Computed values

Task: estimate the hybrid DFT (HSE06) result for AgNi3N (space group Pm-3m) (-1.5% biaxial strain in the (001) plane).
Answer: lowest optical phonon at the zone centre (negative if imaginary) 150.5 cm⁻¹

Task: estimate the N12 result for BiTe3 (space group P4/mmm).
Answer: lowest optical phonon at the zone centre (negative if imaginary) 36.20 cm⁻¹

Task: estimate the DFT (r2SCAN) result for In2RbClBr2 (space group I4/mmm).
Answer: lowest optical phonon at the zone centre (negative if imaginary) 10.50 cm⁻¹, mean electronic relative permittivity 4.383 and long-wavelength refractive index (mean over directions) 2.094

Task: estimate the DFT (LDA) result for W3Ti2 (space group R-3m) (+3% biaxial strain in the (0001) plane).
Answer: lowest optical phonon at the zone centre (negative if imaginary) 141.6 cm⁻¹

Task: estimate the DFT-PBEsol result for BaGeAs2O8 (space group C2/m) (+1% biaxial strain in the (001) plane, other dimensions held).
Answer: lowest optical phonon at the zone centre (negative if imaginary) 47.82 cm⁻¹

Q: What does SevenNet-l3i5 (machine-learned potential) give for Ta2Si3C5 (space group P3m1) (-1.5% uniaxial strain along [0001])?
A: The lowest optical phonon at the zone centre (negative if imaginary) is 49.64 cm⁻¹.

Q: What does WC give for ZnPdRhAl (space group F-43m)?
A: The lowest optical phonon at the zone centre (negative if imaginary) is 160.3 cm⁻¹.

Q: What does rVV10 give for Ti2Sn3S10 (space group P-3m1)?
A: The lowest optical phonon at the zone centre (negative if imaginary) is -75.45 cm⁻¹.

Q: What does DFT-PBEsol give for Mo2HfTaP4 (space group Pmm2)?
A: The lowest optical phonon at the zone centre (negative if imaginary) is 102.9 cm⁻¹, the electron-phonon coupling constant λ is 0.254 and the electrons' mean free path at 300 K is 8.403 nm.

Q: What does DFT (LDA) give for Bi2STeCl2 (space group P3m1) (+2% uniaxial strain along [0001], other dimensions held)?
A: The lowest optical phonon at the zone centre (negative if imaginary) is 21.97 cm⁻¹.

Task: estimate the DFT-PBEsol result for HgZn3SSe3 (space group P3m1).
Answer: lowest optical phonon at the zone centre (negative if imaginary) 23.79 cm⁻¹

Q: What does DFT (LDA) give for ordered CdS0.25Se0.75 (space group R3m) (+2% biaxial strain in the (0001) plane)?
A: The lowest optical phonon at the zone centre (negative if imaginary) is 28.83 cm⁻¹.